Q: What does r²SCAN give for RbMgAuTe2 (space group Cmme)?
A: The lattice constant a is 6.824 Å, the lattice constant b is 15.29 Å, the lattice constant c is 6.634 Å, the density is 5.393 g/cm³ and the mean distance to the nearest neighbour is 2.894 Å.